Calculated properties

1. calcium–rubidium neutral-atom pair in isolation, state: lowest found, energy reference: free atoms: scalar-relativistic r2SCAN (remark: not checked against measurements) pair potential V(r) at r = 2 Å 5.867 eV, pair potential V(r) at r = 2.2 Å 3.481 eV, pair potential V(r) at r = 2.4 Å 2.195 eV, pair potential V(r) at r = 2.6 Å 1.443 eV, pair potential V(r) at r = 2.8 Å 0.958 eV, pair potential V(r) at r = 3 Å 0.629 eV
2. molybdenum–tin neutral-atom pair in isolation, state: lowest found, energy reference: free atoms: scalar-relativistic MP2 (remark: not checked against measurements; less sure, as one determinant describes the pair poorly) pair potential V(r) at r = 1.5 Å 31.17 eV
3. silver–iridium neutral-atom pair in isolation, state: lowest found, energy reference: free atoms: scalar-relativistic Hartree-Fock (remark: not checked against measurements; lacks spin-orbit coupling, which matters here) pair potential V(r) at r = 1.1 Å 171.3 eV, pair potential V(r) at r = 1.2 Å 111.4 eV, pair potential V(r) at r = 1.3 Å 73.26 eV, pair potential V(r) at r = 1.4 Å 48.90 eV, pair potential V(r) at r = 1.5 Å 32.73 eV, pair potential V(r) at r = 1.6 Å 21.93 eV
4. calcium–molybdenum neutral-atom pair in isolation, state: lowest found, energy reference: free atoms: scalar-relativistic CCSD(T) (remark: not checked against measurements; less sure, as one determinant describes the pair poorly) pair potential V(r) at r = 1.8 Å 4.216 eV, pair potential V(r) at r = 2 Å 2.490 eV, pair potential V(r) at r = 2.2 Å 1.507 eV